Computed values

- Al in place of one Co atom 0.1 Å below the Co/Si-terminated CoSi(100) surface: RPBE on rescaled rev-vdW-DF2 geometries (remark: the same calculation in rev-vdW-DF2 missed its lab check on pure metals) ΔE_seg (this site minus the equivalent site at 4.3 Å depth) -1.13 eV